Simulation summary

gas-phase reaction TaCpCl4 → TaCpCl3 + Cl / a collision-limit estimate on ωB97M(2)//PBE0-D3(BJ) (remark: not checked against measurements) / log₁₀ of the upper-bound high-pressure-limit rate coefficient in s⁻¹ at 200 °C: -18.9 / log₁₀ of the upper-bound high-pressure-limit rate coefficient in s⁻¹ at 300 °C: -12.7 / log₁₀ of the upper-bound high-pressure-limit rate coefficient in s⁻¹ at 400 °C: -8.3
gas-phase reaction Y(C5Me5)3 → Y(C5Me5)2 + C5Me5 / a collision-limit estimate on ωB97M(2)//PBE0-D3(BJ) (remark: not checked against measurements) / log₁₀ of the upper-bound high-pressure-limit rate coefficient in s⁻¹ at 200 °C: -1.5
the gas-phase reaction LaCp2(NEtMe) → LaCp2 + NEtMe / a collision-limit estimate on CCSD(T)//PBE0-D3(BJ) (remark: not checked against measurements; a large T1 diagnostic) / log₁₀ of the upper-bound high-pressure-limit rate coefficient in s⁻¹ at 200 °C: -17.9 / log₁₀ of the upper-bound high-pressure-limit rate coefficient in s⁻¹ at 300 °C: -11.2 / log₁₀ of the upper-bound high-pressure-limit rate coefficient in s⁻¹ at 400 °C: -6.5
gas-phase reaction LaCp2(nPr) → LaCp2 + nPr / a collision-limit estimate on r2SCAN-D4//PBE0-D3(BJ) (remark: not checked against measurements) / log₁₀ of the upper-bound high-pressure-limit rate coefficient in s⁻¹ at 200 °C: -5.8 / log₁₀ of the upper-bound high-pressure-limit rate coefficient in s⁻¹ at 300 °C: -1.2 / log₁₀ of the upper-bound high-pressure-limit rate coefficient in s⁻¹ at 400 °C: 2.0
gas-phase reaction Cr(CO)5(PH3) → Cr(CO)4(PH3) + CO / a collision-limit estimate on ωB97M-V//PBE0-D3(BJ) (remark: not checked against measurements) / log₁₀ of the upper-bound high-pressure-limit rate coefficient in s⁻¹ at 200 °C: 0.5 / log₁₀ of the upper-bound high-pressure-limit rate coefficient in s⁻¹ at 300 °C: 3.6 / log₁₀ of the upper-bound high-pressure-limit rate coefficient in s⁻¹ at 400 °C: 5.8
gas-phase reaction Ti(nPr)(OMe)3 → Ti(OMe)3 + nPr / a collision-limit estimate on PBE0-D3(BJ) (remark: not checked against measurements) / log₁₀ of the upper-bound high-pressure-limit rate coefficient in s⁻¹ at 200 °C: -3.3 / log₁₀ of the upper-bound high-pressure-limit rate coefficient in s⁻¹ at 300 °C: 0.9 / log₁₀ of the upper-bound high-pressure-limit rate coefficient in s⁻¹ at 400 °C: 3.8
the gas-phase reaction TaF2 → TaF + F / a collision-limit estimate on CCSD(T)//PBE0-D3(BJ) (remark: not checked against measurements; a ground state's spin is unsure; spin-orbit coupling is treated only roughly; the program warned about an electronic state) / log₁₀ of the upper-bound high-pressure-limit rate coefficient in s⁻¹ at 200 °C: -55.2 / log₁₀ of the upper-bound high-pressure-limit rate coefficient in s⁻¹ at 300 °C: -42.8 / log₁₀ of the upper-bound high-pressure-limit rate coefficient in s⁻¹ at 400 °C: -34.0
the gas-phase reaction Ru(iPr-amd)2(CO)2 → Ru(iPr-amd)(CO)2 + iPr-amd, iPr-amd: N,N'-diisopropylacetamidinato / a collision-limit estimate on PBE0-D3(BJ) (remark: not checked against measurements) / log₁₀ of the upper-bound high-pressure-limit rate coefficient in s⁻¹ at 400 °C: -0.5
gas-phase reaction TiCpH3 → TiCpH2 + H / a collision-limit estimate on PBE0-D3(BJ) (remark: not checked against measurements) / log₁₀ of the upper-bound high-pressure-limit rate coefficient in s⁻¹ at 200 °C: -8.0 / log₁₀ of the upper-bound high-pressure-limit rate coefficient in s⁻¹ at 300 °C: -3.6 / log₁₀ of the upper-bound high-pressure-limit rate coefficient in s⁻¹ at 400 °C: -0.6
gas-phase reaction Zr(SiMe3)(OMe)3 → Zr(OMe)3 + SiMe3 / a collision-limit estimate on PBE0-D3(BJ) (remark: not checked against measurements) / log₁₀ of the upper-bound high-pressure-limit rate coefficient in s⁻¹ at 400 °C: 0.9
gas-phase reaction Ti(NEt2)(OMe)3 → Ti(OMe)3 + NEt2 / a collision-limit estimate on r2SCAN-D4//PBE0-D3(BJ) (remark: not checked against measurements) / log₁₀ of the upper-bound high-pressure-limit rate coefficient in s⁻¹ at 200 °C: -11.7 / log₁₀ of the upper-bound high-pressure-limit rate coefficient in s⁻¹ at 300 °C: -6.1 / log₁₀ of the upper-bound high-pressure-limit rate coefficient in s⁻¹ at 400 °C: -2.2
gas-phase reaction AlH2Me → AlHMe + H / a collision-limit estimate on CCSD(T)//PBE0-D3(BJ) (remark: not checked against measurements) / log₁₀ of the upper-bound high-pressure-limit rate coefficient in s⁻¹ at 200 °C: -22.7 / log₁₀ of the upper-bound high-pressure-limit rate coefficient in s⁻¹ at 300 °C: -15.8 / log₁₀ of the upper-bound high-pressure-limit rate coefficient in s⁻¹ at 400 °C: -11.0
gas-phase reaction AlMeCl2(SMe2) → AlMeCl2 + Me2S / a collision-limit estimate on CCSD(T)//PBE0-D3(BJ) (remark: not checked against measurements) / log₁₀ of the upper-bound high-pressure-limit rate coefficient in s⁻¹ at 200 °C: 7.5 / log₁₀ of the upper-bound high-pressure-limit rate coefficient in s⁻¹ at 300 °C: 9.4 / log₁₀ of the upper-bound high-pressure-limit rate coefficient in s⁻¹ at 400 °C: 10.7
gas-phase reaction Cu(hfac)(PH3) → Cu(hfac) + PH3, hfac: hexafluoroacetylacetonato / a collision-limit estimate on ωB97M-V//PBE0-D3(BJ) (remark: not checked against measurements) / log₁₀ of the upper-bound high-pressure-limit rate coefficient in s⁻¹ at 200 °C: 1.6 / log₁₀ of the upper-bound high-pressure-limit rate coefficient in s⁻¹ at 300 °C: 4.3 / log₁₀ of the upper-bound high-pressure-limit rate coefficient in s⁻¹ at 400 °C: 6.2
the gas-phase reaction [Mg(OMe)2]2 → 2 Mg(OMe)2 / a collision-limit estimate on ωB97M-V//PBE0-D3(BJ) (remark: not checked against measurements) / log₁₀ of the upper-bound high-pressure-limit rate coefficient in s⁻¹ at 200 °C: -13.1 / log₁₀ of the upper-bound high-pressure-limit rate coefficient in s⁻¹ at 300 °C: -7.8 / log₁₀ of the upper-bound high-pressure-limit rate coefficient in s⁻¹ at 400 °C: -4.1
gas-phase reaction IrI3 → IrI2 + I / a collision-limit estimate on CCSD(T)//PBE0-D3(BJ) (remark: not checked against measurements; a ground state's spin is unsure; spin-orbit coupling is treated only roughly; the program warned about an electronic state) / log₁₀ of the upper-bound high-pressure-limit rate coefficient in s⁻¹ at 200 °C: -3.0 / log₁₀ of the upper-bound high-pressure-limit rate coefficient in s⁻¹ at 300 °C: 0.1 / log₁₀ of the upper-bound high-pressure-limit rate coefficient in s⁻¹ at 400 °C: 2.4
gas-phase reaction NiCl2(NH3) → NiCl2 + NH3 / a collision-limit estimate on CCSD(T)//PBE0-D3(BJ) (remark: not checked against measurements; the program warned about an electronic state) / log₁₀ of the upper-bound high-pressure-limit rate coefficient in s⁻¹ at 200 °C: 2.8 / log₁₀ of the upper-bound high-pressure-limit rate coefficient in s⁻¹ at 300 °C: 5.1 / log₁₀ of the upper-bound high-pressure-limit rate coefficient in s⁻¹ at 400 °C: 6.7